Sn$_4$LiNaO$_6$ (P$\bar{3}$m1)
functional: DFT-LDA
average DOS within approximately ±0.4 eV of the Fermi level: 0.263 states/eV per atom

PtIrGe$_2$ (Pmn2$_1$), -1.6% biaxial strain in the (001) plane
functional: r2SCAN meta-GGA
mean atomic volume: 15.7 Å³/atom

NbMoS2Se2 (P3m1), -3.6% biaxial strain in the (0001) plane
functional: PBE+D3(BJ)
lattice parameter a: 3.168 angstrom
c-axis lattice parameter: 12.47 angstrom
crystallographic density D$_x$: 6.293 g/cm3
mean distance to the closest neighbouring atom: 2.452 angstrom
shortest bond length from Se to its first coordination sphere: 2.519 angstrom
longest Se bond length in the first coordination shell: 2.567 angstrom

Mn$_4$PbBa$_3$O$_{12}$ (P$\bar{3}$m1)
functional: PET-OMat-S (machine-learned potential)
remark: not the ground state
mean atomic volume: 13.2 Å³/atom

TiCo$_6$SiGe$_5$ (P6mm), -0.75% uniaxial strain along [0001]
functional: MACE-MPA-0 (machine-learned potential)
mean atomic volume: 12.9 Å³/atom

PdCoFe (P3m1)
functional: SevenNet-0 (machine-learned potential)
remark: doubtful: it relaxed to a cell whose proportions differ from the given one's by over 8%; without LO-TO splitting
ω$_{max}$(Γ): 357 1/cm

PtHfSe$_4$ (C2/m)
functional: PET-MAD-S 1.6 (machine-learned potential)
remark: doubtful: it includes the strain energy of another functional's geometry
formation energy from the elements: -0.89 eV per atom

RhCo (R-3m), +3.6% biaxial strain in the (11-20) plane, other dimensions held
functional: DFT (PBE)
average DOS within approximately ±0.2 eV of the Fermi level: 1.463 states/eV per atom
average electron speed at the Fermi level: 3.313 10⁵ m/s
DOS spin polarization near E$_F$: -46.71 %
largest on-site spin moment: 2.018 μ_B
energy relative to the unstrained structure: 45.60 meV atom⁻¹
average in-plane stress (σ$_{xx}$ + σ$_{yy}$)/2 (tensile > 0): 14.62 GPa

HfZrC2 (P4/mmm)
functional: r2SCAN+rVV10
formation energy from the elements: -1.13 eV per atom

ZnPbSe$_2$ (R$\bar{3}$m), -2.4% biaxial strain in the (0001) plane
functional: DFT (PBEsol)
energy relative to the unstrained structure: 8.106 meV atom⁻¹
average in-plane stress (σ$_{xx}$ + σ$_{yy}$)/2 (tensile > 0): -2.382 GPa

ordered Ge$_{0.125}$Si$_{0.875}$ (Cm)
functional: Tersoff (force field)
remark: without LO-TO splitting
ω$_{max}$(Γ): 530 1/cm

SnZr$_2$HfO$_8$ (C222)
functional: DFT (PBEsol)
mean atomic volume: 14.0 Å³/atom

YKS$_2$ (R$\bar{3}$m), +1.5% uniaxial strain along [11-20], other dimensions held
functional: LAK
harmonic average of the effective mass of holes over crystal directions: 0.669 m₀

1T-TiSe2 (P-3m1)
functional: rev-vdW-DF2
remark: without LO-TO splitting
ω$_{max}$(Γ): 298 1/cm

Ta$_3$WSi$_2$Ge$_2$ (Pm)
functional: SevenNet-0 (machine-learned potential)
remark: doubtful: it relaxed to a cell whose proportions differ from the given one's by over 8%
mean atomic volume: 16.6 Å³/atom

MgZn3O4 (R3m), -2% uniaxial strain along [1-100]
functional: MACE-MPA-0+D3(BJ) (machine-learned potential)
mean atomic volume: 12.0 Å³/atom